- wurtzite GaN in P63mc, As on N's site, charge +1, 1 unpaired electron, no free-carrier scattering, averaged over directions: HSE06 (partly with r²SCAN force constants) + T-matrix and Boltzmann transport (remark: the same calculation in r2SCAN missed its lab check on dopants that give free carriers; the defect's scattering is probably a little low; leaves out scattering by the defect's spin or reorientation; rough, as its electronic state depends on the k-points) lattice thermal conductivity at 300 K (1e17 defects/cm³) 237 W/(m K), lattice thermal conductivity at 300 K (1e18 defects/cm³) 228 W/(m K), lattice thermal conductivity at 300 K (1e19 defects/cm³) 176 W/(m K), lattice thermal conductivity at 300 K (1e20 defects/cm³) 77.7 W/(m K)
- C in Fd-3m, Na on C's site, neutral, 3 unpaired electrons, 1e20 defects/cm³: r²SCAN + T-matrix and Boltzmann transport (remark: this method missed its lab check; leaves out scattering by the defect's spin or reorientation; rough, as a distortion around the defect is nearly unstable) lattice thermal conductivity at 300 K (with only the defect's mass change) 1290 W/(m K), lattice thermal conductivity at 300 K (with only the defect's force-constant change) 576 W/(m K)
- diamond-cubic germanium in #227, Rh_Ge, defect charge -1, carrier-phonon scattering not included: HSE06 (partly with r²SCAN force constants) + T-matrix and Boltzmann transport (remark: the same calculation in r2SCAN missed its lab check on dopants that give free carriers; rough, as its electronic state depends on the k-points; rough, as an atom is too loosely held to be harmonic; the force constants are rough) lattice thermal conductivity at 300 K (1e17 defects/cm³) 64.4 W/(m K), lattice thermal conductivity at 300 K (1e18 defects/cm³) 57.9 W/(m K), lattice thermal conductivity at 300 K (1e19 defects/cm³) 43.3 W/(m K), lattice thermal conductivity at 300 K (1e20 defects/cm³) 20.8 W/(m K), lattice thermal conductivity at 300 K (1e21 defects/cm³) 5.21 W/(m K)
- zinc-blende silicon carbide, Mg_Si, defect charge -2, carrier-phonon scattering not included: r²SCAN + T-matrix and Boltzmann transport (remark: this method missed its lab check on dopants that give free carriers; the defect's scattering is probably a little low; may not be converged in the phonon mesh) lattice thermal conductivity at 300 K (1e17 defects/cm³) 505 W/(m K), lattice thermal conductivity at 300 K (1e18 defects/cm³) 500 W/(m K), lattice thermal conductivity at 300 K (1e19 defects/cm³) 465 W/(m K), lattice thermal conductivity at 300 K (1e20 defects/cm³) 340 W/(m K), lattice thermal conductivity at 300 K (1e21 defects/cm³) 185 W/(m K)
- alpha-Al2O3 in R-3c, Re on Al's site, charge +1, 3 unpaired electrons, no free-carrier scattering, 1e20 defects/cm³: PBEsol (partly with r²SCAN force constants) + T-matrix and Boltzmann transport (remark: the same calculation in r2SCAN missed its lab check on dopants that give free carriers; the defect's scattering is probably a little low; leaves out scattering by the defect's spin or reorientation; may not be converged in the phonon mesh) lattice thermal conductivity at 300 K (perpendicular to c) 24.0 W/(m K), lattice thermal conductivity at 300 K (along c) 24.3 W/(m K)
- ZnInGaO4 (indium gallium zinc oxide) in #160, vanadium on the In site, ordered structure, charge state +2, phonon-carrier scattering neglected, defect concentration 1×10²⁰ cm⁻³, directionally averaged: HSE06 (partly with r²SCAN force constants) + T-matrix and Boltzmann transport (remark: the same calculation in r2SCAN missed its lab check on dopants that give free carriers; the defect's scattering is probably a little low; the change in the bonds probably reaches beyond the atoms calculated; the real, disordered material conducts heat much less well) lattice thermal conductivity at 300 K (with only the defect's force-constant change) 17.9 W/(m K)
- AlSb in F-43m, As on Sb's site, neutral, 1e20 defects/cm³: r²SCAN + T-matrix and Boltzmann transport (remark: this method missed its lab check) lattice thermal conductivity at 300 K (with only the defect's mass change) 43.2 W/(m K), lattice thermal conductivity at 300 K (with only the defect's force-constant change) 51.5 W/(m K)
- rutile germanium dioxide in #136, S_O, defect charge q = 0, n_def = 1 × 10^20 cm^-3, orientation-averaged: r²SCAN + T-matrix and Boltzmann transport (remark: this method missed its lab check) lattice thermal conductivity at 300 K (with only the defect's mass change) 52.2 W/(m K), lattice thermal conductivity at 300 K (with only the defect's force-constant change) 41.3 W/(m K)